DFT results

When Ru3As2 (P-3m1) is calculated with GGA-PBEsol, the density of states within about 0.2 eV of the Fermi level is 0.669 states/eV per atom. We ran r²SCAN on CdPt3 (R-3m) and found that its volume is 16.0 Å³/atom. When C49 ZrSi2 is calculated with r²SCAN (remark: without LO-TO splitting), the highest zone-center phonon is 454 cm-1. When TiIrBi (F-43m) (at 2 GPa) is calculated with SevenNet-0 (machine-learned potential) (remark: without LO-TO splitting), the highest zone-center phonon is 170 cm-1. When Rb4SiCN4 (C2/m) is calculated with PBEsol+D3(BJ) (remark: doubtful: it includes the strain energy of another functional's geometry), the formation energy is -0.49 eV/atom. We ran r²SCAN on BeZn3S4 (P-43m) and found that its volume is 18.2 Å³/atom. When KNaTeBr2Cl4 (C2) is calculated with LDA (remark: doubtful: it includes the strain energy of another functional's geometry), the formation energy is -1.30 eV/atom. We ran HSE on CsK2OI (P4/mmm) and found that its volume is 34.4 Å³/atom.